First-principles data

Compound, System, Theory, Remark, out-of-plane 2D polarization (positive upward) [pC/m], "Step in the planar-averaged electrostatic potential, upper vacuum minus lower [V]"
an α-In2Se3-type monolayer of In2Se3, "at +1% biaxial strain, relaxed from a polar start, fourfold metal below and sixfold above", HSE06 on r2SCAN+rVV10 geometries, not checked against measurements, -12.18, -1.375